[r²SCAN+rVV10] BaZnOTe (P6_3mc): shear modulus = 25 GPa, E = 64 GPa
[PBEsol] ordered Sr0.25Ca0.75NiS2O8 (C2): shear modulus = 37 GPa, E = 92 GPa
[r2SCAN] NbRhGe (Pnma): shear modulus = 99 GPa, E = 258 GPa
[r2SCAN] Sr2ScGaO5 (Ima2): shear modulus = 63 GPa, E = 162 GPa
[r2SCAN] Sc3TcGa2 (Cmmm): shear modulus = 59 GPa, E = 148 GPa
[LDA] Ta2CoSi2 (C2/m): shear modulus = 121 GPa, E = 312 GPa
[r2SCAN] Mg4VO5 (I4/m): shear modulus = 128 GPa, E = 308 GPa
[r2SCAN] CrNi31 (I4/mmm): shear modulus = 106 GPa, E = 274 GPa
[r2SCAN] NbW7 (Im-3m): shear modulus = 145 GPa, E = 376 GPa
[r²SCAN+rVV10] NaPt2Te3 (P-3m1): shear modulus = 17 GPa, E = 44 GPa
[r²SCAN+U] BaNd2NiO5 (Immm): shear modulus = 63 GPa, E = 163 GPa
[LDA] Ti5N2 (C2/c): shear modulus = 99 GPa, E = 253 GPa
[r2SCAN] Al6C3N2 (R-3m): shear modulus = 120 GPa, E = 294 GPa
[r2SCAN] Er4Ni3Si (Pmm2): shear modulus = 28 GPa, E = 75 GPa
[r²SCAN+D4] Li2C2O2N8·4H2O (P-1): shear modulus = 11 GPa, E = 30 GPa
[r2SCAN] ordered PdIn0.5Al0.5 (Fm-3m): shear modulus = 34 GPa, E = 94 GPa
[r²SCAN+rVV10] Sb(N3)3 (R-3): shear modulus = 10 GPa, E = 25 GPa
[r²SCAN+rVV10] Zn3BeS4 (I-42m): shear modulus = 42 GPa, E = 108 GPa
[r2SCAN] Cd2OSe (I-42d): shear modulus = 15 GPa, E = 43 GPa
[PBEsol] HfTa2N (P4/nmm): shear modulus = 84 GPa, E = 224 GPa
[r2SCAN] Nb3V (Cmcm): shear modulus = 43 GPa, E = 117 GPa
[r²SCAN+U] perovskite YTiO3 (Pnma): shear modulus = 76 GPa, E = 202 GPa
[r²SCAN+U] Co10Ge3O16 (R-3m): shear modulus = 79 GPa, E = 206 GPa
[r2SCAN] Mg2WPd9 (P4/mmm): shear modulus = 66 GPa, E = 175 GPa
[r²SCAN+rVV10] marcasite-type RuSb2: shear modulus = 90.4 GPa, E = 220 GPa
[r2SCAN] Fe2C (Pnnm): shear modulus = 107 GPa, E = 279 GPa
[r²SCAN+U] BaMnO3 (Pm-3m): shear modulus = 119 GPa, E = 290 GPa
[r²SCAN+rVV10] ZrTa2C2 (Immm): shear modulus = 145 GPa, E = 358 GPa
[r²SCAN+rVV10] TlErTe2 (R-3m): shear modulus = 23 GPa, E = 57 GPa
[r²SCAN+U] LiMg24Ni7O32 (P4/mmm): shear modulus = 127 GPa, E = 305 GPa
[r2SCAN] HfTaN2 (P4/mmm): shear modulus = 149 GPa, E = 386 GPa
[r2SCAN] Sc2Ni2Sn (P4/mbm): shear modulus = 43 GPa, E = 115 GPa